DFT results

Within r²SCAN, Fe3Ni [P2/m] is found to have a magnetic moment of 2.22 μB per atom.
FeCo4Pt [F-43m] (on the lattice of NbCo4Pt) was studied in LDA, where its magnetic moment equals 1.66 μB per atom.
Pd6NiAu [P4/mmm] (spins alternating (110) planes) was studied in PBEsol (remark: doubtful), where its magnetic moment equals 0.00 μB per atom.
Within PBE+U, AsFe2GaO6 [R3, no. 146] is found to have a magnetic moment of 0.00 μB per atom.
Heusler AlCo2Nb [Fm-3m, no. 225] (all spins aligned parallel) was studied in LDA, where its magnetic moment equals 0.44 μB per atom. Measurements on AlCo2Nb (L2_1, Fm-3m) find a saturation moment per atom of 0.338 μB.
Within PBEsol, InMnNi6 [P4/mmm, no. 123] is found to have a magnetic moment of 0.63 μB per atom.
Within r²SCAN, Eu3SnTe5Zn [R3m, no. 160] (under biaxial strain of +3% in the (0001) plane) is found to have a magnetic moment of 2.10 μB per atom.
Within PBEsol, Ca2CoZnO6 [C2/m] is found to have a magnetic moment of 0.30 μB per atom.
Within HSE06, Cr2O7P2 [P21/c, no. 14] is found to have a magnetic moment of 0.73 μB per atom.
UIr3B2 [P6/mmm] (+1.5% uniaxial strain along [0001]) was studied in LDA, where its magnetic moment equals 0.30 μB per atom.
Within PBEsol, Fe4ReV [F-43m, no. 216] is found to have a magnetic moment of 0.57 μB per atom.
Within AM05, Sr2CoPt3Si4 [P-4m2] is found to have a magnetic moment of 0.08 μB per atom.
AgNi2IO6 [R3] (-1% biaxial strain in the (0001) plane) was studied in PBEsol (remark: not the ground state), where its magnetic moment equals 0.40 μB per atom.
Within HSE06, La3FeGaS7 [P63] (spins ferromagnetic) (remark: doubtful: a missing or small moment may come from starting with too little spin, or none) is found to have a magnetic moment of 0.00 μB per atom.
Fe3Al [Fm-3m] was studied in HSE06 (remark: doubtful: the cells may be in different spin or electronic states, so their differences needn't come from the stated change), where its magnetic moment equals 2.12 μB per atom. Experimentally, Fe3Al (Fm-3m) has a saturation moment per atom of 1.3 μB.
GeMnSe4 [C2/m, no. 12] (spin-polarized, FM) was studied in HSE06, where its magnetic moment equals 0.47 μB per atom.
Within PBEsol+SOC, Br6Na2Ru [R-3, no. 148] (fixed Ag2RuBr6 cell) is found to have a magnetic moment of 0.22 μB per atom.
AgAl3Mn2 [P4/mmm, no. 123] (uniaxial [001] strain of -4.5%) was studied in SCAN+rVV10, where its magnetic moment equals 0.84 μB per atom.
Within r²SCAN+rVV10, TiCo4Pt [F-43m] (-1% biaxial strain in the (111) plane) (remark: doubtful) is found to have a magnetic moment of 1.07 μB per atom.
Ni3Co [P63/mmc] (+1.2% biaxial strain in the (0001) plane) was studied in r²SCAN, where its magnetic moment equals 1.06 μB per atom. In the lab, unstrained Co0.25Ni0.75 (alloy, Fm-3m) shows a saturation moment per atom of 0.89 μB.
Within r²SCAN, Co3Pd5 [P4/mmm, no. 123] is found to have a magnetic moment of 0.98 μB per atom.
Within EV93, rock-salt NiO (remark: doubtful) is found to have a magnetic moment of 0.97 μB per atom.
V4O5 [I4/m] (on the lattice of Ti4O5) was studied in HSE06, where its magnetic moment equals 1.11 μB per atom.
Within PBEsol, Fe3Pt2PdNi6 [Pmm2] is found to have a magnetic moment of 1.15 μB per atom.
Within PBEsol, Eu2Pt [Fm-3m, no. 225] is found to have a magnetic moment of 4.66 μB per atom.
Within PBEsol, Nb2ReSe8W [Pmm2, no. 25] is found to have a magnetic moment of 0.00 μB per atom.
CoFePt6 [I4/mmm, no. 139] was studied in r²SCAN, where its magnetic moment equals 0.88 μB per atom.
MgO6V2Zn [Amm2, no. 38] (↑↑↓) was studied in r²SCAN, where its magnetic moment equals 0.07 μB per atom.
O8V3W [Cmmm, no. 65] (under biaxial strain of +2% in the (001) plane, other dimensions fixed) was studied in r²SCAN, where its magnetic moment equals 0.42 μB per atom.
Al2BaO8V2 [P-3, no. 147] (fixed BaAl2Zr2O8 cell) was studied in SCAN, where its magnetic moment equals 0.15 μB per atom.
Within HSE12s, B2Mn5 [C2/c, no. 15] (uniaxial [010] strain of +3%) (remark: doubtful: the result may owe much to the strain of another method's geometry) is found to have a magnetic moment of 2.34 μB per atom.
Within HSE06, S6Se4Ti4V [P3m1, no. 156] is found to have a magnetic moment of 0.07 μB per atom.